We ran transition-state theory on r2SCAN+rVV10 (no better than guessing on published processes) on the initial uptake of Mo(CO)6 with no inhibitor on TiN(111), with a full layer of F in the places of the next N versus amorphous SiO2 with 4.1 OH per nm² (precursor supplied at 10 Pa) (remark: this method missed its lab check on sticking probabilities; first steps on ideal surfaces, not a film's selectivity; one patch of a glass that a learned potential made; the slab has a lower form; this approach missed its lab check on selectivity; uptake on F-covered TiN may be too low) and found that its log10 of the uptake rate on F-covered TiN over that on SiO2 (150 °C) is -7.8, its log10 of the uptake rate on F-covered TiN over that on SiO2 (250 °C) is -6.0 and its log10 of the uptake rate on F-covered TiN over that on SiO2 (350 °C) is -4.8.